Calculated properties

crystal & case & method & remark & segregation energy relative to a substitutional site in bulk RuAl (negative = favorable segregation) [eV] \\
\hline
chlorine substituting for ruthenium at the Σ7 (321)[-111] symmetric tilt grain boundary in CsCl-type RuAl & Ru-site substitution, d = 0.8 Å from the GB plane, GB area per solute 1.00 nm² & r2SCAN & not checked against measurements & -1.37 \\